When Ca4SO3Cl4 (C2) is calculated with HSE06+D3 (remark: doubtful: the cell and its end members may not have kept one structure), the energy of mixing from CaOCl and CaSCl in the C2/m structure is 3.383 meV/atom.